Simulation summary

* amorphous In-Zn-O with In:Zn = 5:1, O atom (bonded to 3 In; 3.49 Å from the defect) at interstitial H (charge +1; as a hydroxyl; nearest metals In at 2.4 Å, Zn at 2.5 Å, In at 2.6 Å, Zn at 2.9 Å and In at 3.2 Å): HSE06 on r2SCAN geometries (remark: such values missed their lab check; a learned potential made the glass) ¹⁷O quadrupole coupling constant (C_Q) 4.77 MHz
* the reactant complex of the gas-phase abstraction Ru(cymene)(tmm) + OH → Ru(cyclo[C(CH(CH3)2)CHCHC(CH2)CHCH])(tmm) + H2O, doublet; cymene: p-cymene, tmm: trimethylenemethane: r2SCAN-D4//ωB97X-D3(BJ) (remark: not checked against measurements) enthalpy at 298 K with respect to the infinitely separated reactants -156.8 kJ/mol
* hydroxylated monoclinic ZrO2(-111) with 4.5 bridging OH nm⁻², MoO2Br2 adsorbed, lateral cell area 1.33 nm², under 10 Pa of gas: transition-state theory on ωB97M-V//r2SCAN+rVV10 (remark: not checked against measurements; includes a rearrangement of the surface; the adsorbed molecule has a nearly broken bond) log₁₀ of the equilibrium fractional surface coverage of the undissociated molecule at 250 °C, reactions excluded 0.0
* monoclinic hafnia [#14], Fe substituting for Hf (FeHf), charge 0, spin 2, about C1 symmetry, nucleus: O with 1 Fe at 2.06 Å and 3 Hf at 2.17 to 2.42 Å, 2.06 Å from the atom with the most spin: HSE06 (remark: the ground state is unsure) net p-electron spin within the atom's projector augmented-wave sphere -0.005 electrons
* adsorbed HF on bare Co(0001), molecular adsorbate, areal density 1.19 nm⁻²: r2SCAN+rVV10 surface distortion energy 0.01 eV, adsorbate distortion energy 0.01 eV, interaction energy (E_int) of the distorted fragments, adsorbate and surface -0.26 eV, non-local dispersion part of the adsorption energy -0.09 eV, change in zero-point vibrational energy on adsorption 0.02 eV, highest harmonic wavenumber of the adsorbate 3762 cm⁻¹
* Σ67 (337)[1-10] symmetric tilt grain boundary in fcc Ag: LAK + Landauer transport (remark: the same calculation in r2SCAN missed its lab check; a lower structure may exist; may depend on the cell's size; the boundary changed form in its last relaxation) RA 0.0867 fΩ m², mean electron reflection probability 7.01 %, ballistic Landauer conductance per unit area 0.8090 ×10¹⁵ S/m²
* atomic H adsorbed on bare Ni(100), coverage 1.04 per nm²: r2SCAN+rVV10 minimum H-Ni distance between adsorbate H and surface Ni 1.83 Å
* beta-silicon nitride, defect pair of the N vacancy and C substituting for Si (VN–CSi), charge state 0, total spin 1/2, N site with CN = 3 (avg. N–Si 1.73 Å), point group ≈ Cs: DD-PBE0 on HSE06 geometries sum of C atomic spin populations 0.62 electrons, sum of N atomic spin populations 0.25 electrons, sum of Si atomic spin populations 0.12 electrons
* isolated gold atom adsorbed on the graphene basal plane: transition-state theory on PBEsol with r2SCAN+rVV10's prefactor (remark: the same calculation in r2SCAN+rVV10 missed its lab check on barriers; only a scale, as the barrier is under 3 kT) surface-diffusion hop rate per path, lowest-barrier direction, 25 °C 1.4e+11 s⁻¹, surface-diffusion hop rate per path, lowest-barrier direction, 100 °C 1.9e+11 s⁻¹, surface-diffusion hop rate per path, lowest-barrier direction, 250 °C 2.6e+11 s⁻¹, surface-diffusion hop rate per path, lowest-barrier direction, 400 °C 3.2e+11 s⁻¹
* F-covered amorphous Al2O3 (7.2 F atoms/nm²), reaction Al(NMe2)2* + F* → Al vacancy + AlF(NMe2)2(g) at a top Al atom (originally bonded to 2 O and 2 F), 1.11 nm² surface cell: RPBE//r2SCAN+rVV10 (remark: not checked against measurements; a state may be metastable; one patch of a glass that a learned potential made; the surface is metastable, as it has a lower form) desorption energy of the volatile etch product 1.39 eV
* clean molybdenum (110) versus OH-terminated amorphous TiO2 (4.1 OH/nm²), initial uptake of bis(acetylacetonato)dioxomolybdenum with no inhibitor, precursor pressure of 10 Pa: transition-state theory on r2SCAN+rVV10 (no better than guessing on published processes) (remark: this method missed its lab check on sticking probabilities; first steps on ideal surfaces, not a film's selectivity; one patch of a glass that a learned potential made; this approach missed its lab check on selectivity; uptake on Mo(110) may be too high) decadic logarithm of the uptake rate ratio r(Mo(110))/r(TiO2) at 150 °C 0.0, decadic logarithm of the uptake rate ratio r(Mo(110))/r(TiO2) at 250 °C 0.2, decadic logarithm of the uptake rate ratio r(Mo(110))/r(TiO2) at 350 °C 1.1
* EtOH adsorbed on bare wurtzite ZnO(10-10), coverage 0.75 per nm², intact: HSE06-D3//r2SCAN+rVV10 E_ads (negative for stable adsorption) -1.49 eV
* anion dissociation (GeF(OH)2⁻ → Ge(OH)2 + F⁻, gas phase): ωB97M-V//ωB97X-D3(BJ) (remark: not checked against measurements) dissociation energy at 0 K 2.64 eV
* Pca2₁ ZrO2 with 6.25% Ga on cation sites, compensated by vacancies on 1.56% of O sites, (001)-oriented film, ε = -2% (biaxial), one Zr30Ga2O63 special quasirandom structure, monodomain, x1 along the long cell axis, x3 along P referenced to fluorite: r2SCAN+rVV10 (remark: not checked against measurements; functionals disagree widely) out-of-plane d33,f of a substrate-clamped film -1.24 pm/V
* ionizing collision of an electron with a free CF3CHFCHF2 molecule producing CHF2CFCF3 + H⁺ + 2e, parent molecule: 1,1,1,2,3,3-hexafluoropropane: B2GP-PLYP-D3(BJ)//ωB97X-D3(BJ) (remark: this method's mean absolute error is over its lab check's limit) reaction threshold energy from thermochemistry at 0 K 17.81 eV
* Si0.5Ge0.5(100)-(2×1), with one H on each dimer atom, Cl atom (in Cl2Si; bonded to Si; one of 2 alike) of reacted SiCl2 (inserted into a surface Ge-Si bond), coverage 0.82 per nm²: HSE06 ΔSCF on r2SCAN+rVV10 geometries (remark: its lab check passed, but had no case like this; one random arrangement of the alloy; other products may be lower) Cl 2p3/2 binding energy (referenced to the vacuum level of the adsorbate-free surface, calibrated to one measured line) 204.06 eV